We ran the study of adsorption in HSE06 (starting from r²SCAN+rVV10's structures) on the Cs2Mg2Te3 (001) surface in C2/m and found that its adsorption energy E_ads of CO calculated with the HSE06 hybrid functional is -0.09 eV.
We ran DFT-r2SCAN on the RhIrO4 (130) surface in Cmmm and found that its work function Φ is 6.0 eV.
When Zr2Se3S3 in Pm is calculated with HSE06+D3, the cell volume per atom is 22 A^3/atom.
When the spinel CuCr2Te4 (100) surface is calculated with RPBE, the H adsorption energy (RPBE) is 0.16 eV, the RPBE adsorption energy of OH is 0.32 eV and the ΔE(*H) − ΔE(*OH) (GGA-RPBE) is -0.15 eV.
When La2Ni2In in Pbam is calculated with r²SCAN+rVV10, the cell volume per atom is 22 A^3/atom.
We ran r²SCAN+rVV10 on NbCu in Cmcm and found that its compression modulus is 179 GPa.
We ran DFT-r2SCAN on Mg3Ir4Sn in Im-3m and found that its formation energy is -0.4 eV atom⁻¹.
When Sr2NiH5 in I4mm is calculated with r²SCAN+rVV10, the cell volume per atom is 13 A^3/atom.
We ran r²SCAN+rVV10 on ordered Cd0.2Zn0.8Te in I-4 and found that its magnetic moment per atom is 0.0 μB per atom.
When Mo replacing In in BiInTe3 in P2_1/m is calculated with the study of a defect in HSE06 (with r²SCAN+rVV10's lattice and size correction), the HSE06 ionization energy of the deepest defect level, measured from the nearer band edge is 0.29 eV.
When CsDyZnTe3 in Cmcm is calculated with DFT-HSE06 (remark: 4f levels left out), the calculated E_gap is 2.1 eV. As measured, CsDyZnTe3 (Cmcm) has a band gap of 2.12 eV (approximate value).
When an interstitial Mg atom in Cu2In2TeS3 in C2 is calculated with the study of a defect (r²SCAN, against HSE06's band edges), the formation energy of the defect with the Fermi level at mid-gap, under growth conditions that favour it is 2.17 eV and the formation energy of the interstitial with the Fermi level at midgap, referenced to the pure element is -0.13 eV.